Compound  Space group  Functional  Result
monoclinic PaMnTl2S4  P2/m  DFT (r2SCAN)  abs(m_spin) on Mn (SOC) 4.34 Bohr magnetons; abs(m_spin) on Pa (SOC) 0.45 Bohr magnetons
orthorhombic Ti2Zr  Cmcm  DFT (r2SCAN)  Bader partial charge averaged over Zr sites 0.02 e; Bader partial charge averaged over Ti sites -0.01 e
monoclinic Zn3Pt2Sr4  C2/m  DFT (r2SCAN)  Bader partial charge averaged over Sr sites 1.14 e; Bader partial charge averaged over Pt sites -1.63 e; Bader partial charge averaged over Zn sites -0.44 e
tetragonal BiAgS2  I41/amd  DFT (r2SCAN)  nearest-neighbour Ag–S distance 2.79 angstrom; nearest-neighbour Bi–S distance 2.79 angstrom